Calculated properties

* MgI2·8H2O [Cmce]: r2SCAN+rVV10 mean Bader charge (Mg) 1.78 e, mean Bader charge (O) -1.27 e, mean Bader charge (H) 0.61 e, mean Bader charge (I) -0.69 e
* Cs2TlRh3F12 [R-3m]: r²SCAN electron mass (in the ab plane) 3.1 m_e
* TiV2Sn [P4_2/mmc]: r²SCAN (remark: metallic, and in good metals electrons carry most of the heat) bulk over shear modulus 1.97, longitudinal sound speed 5.35 km/s, transverse sound speed 2.94 km/s, mean sound speed 3.28 km/s, Debye temperature 382 K, minimum lattice thermal conductivity 0.96 W/(m K)
* Ba17Ca12 [I-43m]: r²SCAN nearest neighbours (Ca–Ca) 3.86 Å, nearest neighbours (Ba–Ca) 4.20 Å, nearest neighbours (Ba–Ba) 4.23 Å
* SrRuO4 [I4_1/amd]: HSE06 sizes of the largest moments within atomic spheres (Ru) 0.82 μB, sizes of the largest moments within atomic spheres (O) 0.17 μB
* CsAcO2 [R-3m]: r²SCAN mean Bader charge (Cs) 0.79 e, mean Bader charge (Ac) 2.18 e, mean Bader charge (O) -1.48 e
* Sc2Co5SnSi2 [P4/mbm]: r²SCAN magnetisation 0.20 T, spin polarisation at Fermi level 60 %
* V6W5Al [Immm]: r²SCAN formation energy -0.12 eV per atom
* V5Cr4Zn [P4/mmm]: r²SCAN largest spin moment within a sphere 1.74 μB
* P-phase Cu2MoS4: r2SCAN+rVV10 shifted to the HSE06 gap refractive index at 589 nm (across c) 3.24, refractive index at 589 nm (along c) 2.81
* CaOBr2 [Cm]: r²SCAN energy above hull 37 meV/atom, cohesive energy 3.60 eV/atom, density 3.71 g/cm³
* CsAu(IO3)4 [C2]: r²SCAN electron density of states mass 10 m_e, effective density of conduction states at 300 K 8.2e+20 per cm³, distance to the next conduction band 1.18 eV, hole mass 13 m_e, hole density of states mass 11 m_e, effective density of valence states at 300 K 9.2e+20 per cm³
* NdNpO2I2 [P4mm]: HSE06 (remark: 4f levels left out) theoretical least direct gap 3.19 eV
* Ti5CuBi3 [P63/mcm]: r²SCAN electrons per atom (filled shells, Bi 6p) 3.7, band centre from the Fermi level (filled shells, Bi 6p) -3.84 eV
* CaCrRuP2 [I-4m2]: r2SCAN + spin-orbit coupling magnetic anisotropy constant 1.28 MJ/m³, magnetic anisotropy energy 0.64 meV per magnetic atom, magnetic anisotropy field 8.3 T, magnetic hardness parameter 3.29, bound on the energy product 30 kJ/m³, spin magnetisation 0.39 T
* Hf2ZrB6 [P6/mmm]: r²SCAN resistivity times mean free path along worst axis 23.6 ×10⁻¹⁶ Ω m²